First-principles data

compound	symmetry	case	theory	remark	specific surface energy [J/m²]
HfTi7N4	Imm2	(010) surface, 3.5 Å film	r²SCAN+SOC	doubtful: it includes the strain energy of another functional's geometry	2.46